Within PET-OMat-S (machine-learned potential), Ti2W5 (Fmmm) (-0.75% biaxial strain in the (001) plane) is found to have a V/N of 16.1 A^3/atom.